{"formula": "[Cr(C₂H₄NO₂)(H₂O)₄]2+ in water", "case": "octahedral, quartet, ligand bound by 1 amine N and 1 carboxyl O; ligand, in any protonation state: glycinate", "xc": "B3LYP-D4/C-PCM with no outer waters", "distance from the Cr center to the coordinated carboxyl oxygen [Å]": 1.916, "Cr-N(amino) bond length [Å]": 2.051, "length of the shortest Cr–OH₂ bond [Å]": 2.011, "longest Cr–OH2 bond length [Å]": 2.037}